PS2 [P2_1, no. 4] was studied in derived from AMSET without the carriers' screening of phonons (r2SCAN's bands fitted to HSE06's, with spin-orbit coupling), and from the phonons' Boltzmann equation (r2SCAN+rVV10), where its peak figure of merit with electrons at 600 K for the lattice scaled from 300 K equals 0.528.